DFT results

compound	space group	method	result
monoclinic ZnIn₂Te₂Se₂	C2	r2SCAN and r2SCAN+rVV10	nb 2.758; refractive index with the optical electric field at polar angle 1° from the z-axis and azimuthal angle 180° from the x-axis 2.765; refractive index with the optical electric field at polar angle 89° from the z-axis and azimuthal angle 0° from the x-axis 2.904
ZnGeSe2	P3m1	r2SCAN+rVV10 and r2SCAN	position of the strongest Raman peak 52 cm-1; area % of the strongest Raman peak 69; absolute Raman scattering efficiency of the strongest line 30000 ×10⁻⁹ per cm per sr; total Raman scattering efficiency S 44000 ×10⁻⁹ per cm per sr; Tr(ε∞)/3 10.62